First-principles data

Compound	System	Functional	Remark	Result
clean (11-20) AlN	neutral Be atom on Al's site, cell area 1.07 nm²	r²SCAN+rVV10	includes a rearrangement of the surface; its k-points omit Γ, so the gap may be too wide	lowest unoccupied level of the slab (with Be in the fifth atomic layer, relative to vacuum) -5.24 eV
Si(100)-(2×1):H with one H per dimer atom	etch step (*Si)2(*SiH)Si• + BCl3(g) → (*Si)2(*SiH)SiCl + BCl2(g) (the dangling bond taking Cl from BCl3), cell area 1.18 nm²	HSE06-D3(BJ)//r²SCAN+rVV10	its k-points omit Γ, so the gap may be too wide	bottom of the slab's unoccupied states relative to vacuum at the end of the step, with any evolved gas removed -3.61 eV